DFT results

* NbRuO4 in Cmmm, no. 65: DFT-PBE longest O bond length in the first coordination shell 2.044 Å